DFT results

r²SCAN+rVV10 run on Et3Ga on the bare (111) face of Ni, coverage 1.20 per nm², intact (remark: at best metastable, as a reacted form is lower in r2SCAN+rVV10) finished: shortest bond from adsorbate Ga to surface Ni = 2.44 Å, shortest bond from adsorbate C to surface Ni = 2.32 Å, largest change in Ga-C bond length on adsorption = 0.132 Å, largest change in C-H bond length on adsorption = 0.024 Å